| Formula | Case | Method | Remark | ¹⁷O quadrupolar coupling constant C_Q [MHz] |
|---|---|---|---|---|
| amorphous InGaZnO4 of low density (4.75 g/cm³) | O atom (bonded to 1 In, 1 Ga and 1 Zn; 3.00 Å from the defect) at an O vacancy holding two H (charge +2; as one H on metal and a hydroxyl; the missing O was bonded to 1 In and 3 Zn; nearest metals Zn at 1.9 Å, In at 1.9 Å, Zn at 2.0 Å, Zn at 3.1 Å and Zn at 3.2 Å) | HSE06 on r2SCAN geometries | such values missed their lab check; a learned potential made the glass | 4.63 |